hydroxylated wurtzite ZnO(0001) surface with 5.6 OH per nm² in bridge sites, surface Zn atom (bonded to 3 O, and to O of the adsorbate; 1.5 Å below the adsorbate-free surface's top heavy atom) beside the adsorbed product of the step O-ZnMe* + H2O → O-Zn(OH)* + CH4 (earlier: ZnMe2 binds at O-H and loses Me as CH4), adsorbed at an areal density of 0.92/nm²
functional: r²SCAN ΔSCF on r²SCAN+rVV10 geometries
remark: its lab check passed, but had no case like this; the slab has an unscreened polarization field; the slab's own field lowers the top's lines by roughly 0.2 eV against the substrate's; the product may have lower forms
Zn 2p3/2 core-level shift with respect to the substrate line: 0.05 eV
initial-state Zn 2p3/2 chemical shift referenced to the substrate signal: -0.03 eV